| Formula | Method | Remark | Result |
|---|---|---|---|
| non-crystalline SiO2–Y2O3 (95.3 mol% SiO2, 4.7 mol% Y2O3) | a learned potential | - | density 2.419 g/cm³; number density 66.409 atoms/nm³; mean coordination of the cations 4.164 |
| non-crystalline Ta2O5–ZrO2 (40.8 mol% Ta2O5, 59.2 mol% ZrO2) | r²SCAN+rVV10 | a learned potential made the glass | density 6.96 g/cm³ |
| non-crystalline Al2O3–HfO2 (55 mol% Al2O3, 45 mol% HfO2) | r²SCAN+rVV10 | a learned potential made the glass | density 5.41 g/cm³ |
| amorphous Al82Zr13Ta5 oxide | r²SCAN+rVV10 | a learned potential made the glass | density 3.98 g/cm³ |